DFT results

InAlO3 (space group R-3c)
functional: PW91
reciprocal of the direction-averaged inverse hole effective mass: 2.099 mₑ
G_Hill: 94.93 GPa
E_Hill: 242.7 GPa
C11: 347.6 GPa
C12: 174.6 GPa

Li₂CdZnP₂ (space group R3m), -4.5% uniaxial deformation along [1-100], cell otherwise fixed
functional: PBE+D3
reciprocal of the direction-averaged inverse hole effective mass: 0.239 mₑ

LiBaTiBiO₆ (space group F-43m), at 12 GPa
functional: DFT-PBE
remark: doubtful
reciprocal of the direction-averaged inverse hole effective mass: 1.299 mₑ

rock-salt SrSe, +3% (001) biaxial strain, out-of-plane dimension fixed
functional: DFT-PBEsol
reciprocal of the direction-averaged inverse hole effective mass: 0.417 mₑ
E_strained − E_unstrained: 17.72 meV per atom
mean in-plane normal stress in the tension-positive convention: 2.984 GPa

Ga₄TeSe₂S (space group R3m)
functional: PBE+D3(BJ)
reciprocal of the direction-averaged inverse hole effective mass: 0.279 mₑ

Cs₂S₃ (space group Cmc2₁), under +1.8% shear between [010] and [001]
functional: PW91
reciprocal of the direction-averaged inverse hole effective mass: 3.394 mₑ
E_strained − E_unstrained: 0.238 meV per atom
shear component of the stress tensor: 0.121 GPa

γ-Zn₃P₂O₈ (space group P2₁/c), +2% uniaxial deformation along [010]
functional: GLLB-SC
remark: doubtful
reciprocal of the direction-averaged inverse hole effective mass: 2.600 mₑ

SnSi₅Ge₆ (space group Pm), +1.6% uniaxial deformation along [100], cell otherwise fixed
functional: GFN1-xTB (tight binding)
remark: doubtful: the gap is so narrow that the bands may be inverted
reciprocal of the direction-averaged inverse hole effective mass: 0.148 mₑ

Sn₂SSe (space group Pmn2₁), -0.5% uniaxial deformation along [001]
functional: rev-vdW-DF2
reciprocal of the direction-averaged inverse hole effective mass: 0.239 mₑ
E_strained − E_unstrained: 0.059 meV per atom
stress along the uniaxial loading direction (positive for tension): -0.127 GPa

Al₄P₃Sb (space group Cm), under +3.6% shear between [010] and [001]
functional: DFT-r2SCAN
reciprocal of the direction-averaged inverse hole effective mass: 0.300 mₑ
E_strained − E_unstrained: 4.509 meV per atom
shear component of the stress tensor: 1.784 GPa

AlIn2N3 (space group P-3m1)
functional: DFT-PBEsol
remark: doubtful
reciprocal of the direction-averaged inverse hole effective mass: 0.664 mₑ

CsMgI₃ (space group P6₃/mmc), using the CsMnI₃ cell parameters
functional: r2SCAN+rVV10
reciprocal of the direction-averaged inverse hole effective mass: 0.955 mₑ